[HSE06] ordered In0.75Al0.25As (space group No. 215), Mo in an interstitial position (Mo(i)), ordered alloy (remark: a lower state may be missing; a further charge may be stable; this method missed its lab check): lowest stable charge = 0.00 e